Calculated properties

SCAN+rVV10 run on tetragonal WMoPt₄ in #123, (110)-oriented surface, film thickness 3.9 Å finished: WF = 5.27 eV
rMS-RPBEl run on PdTeI in P42/mmc, (001) surface, 8.4 Å film finished: WF = 4.46 eV
PBEsol run on rhombohedral Ag₃Al₄ in #166, (11-20)-oriented surface, film thickness 7.4 Å finished: WF = 4.29 eV
r2SCAN run on trigonal plutonium(III) oxide (Pu₂O₃) in #164, (10-11)-oriented surface, film thickness 8.5 Å (remark: doubtful) finished: WF = 2.35 eV